DFT results

We ran ωB97M-V//ωB97X-D3(BJ) on the gas-phase dissociative ionization e⁻ + SnCl2(NMe2)2 → SnCl(NMe2)2⁺ + Cl + 2 e⁻ (remark: not checked against measurements; a ground state's spin is unsure) and found that its thermochemical threshold at 0 K is 10.67 eV.